Task: estimate the DFT-LDA result for NbNiSn in P6_3/mmc.
Answer: electronic density of states near the Fermi level (within about 0.4 eV) 0.892 states/eV per atom

Q: What does vdW-DF-C09 give for a neutral Sc monovacancy (V_Sc) (14-fold site) in Sc4Zn3Al in R-3m (32-atom cell)?
A: The electronic density of states near the Fermi level (within about 0.4 eV) is 0.786 states/eV per atom.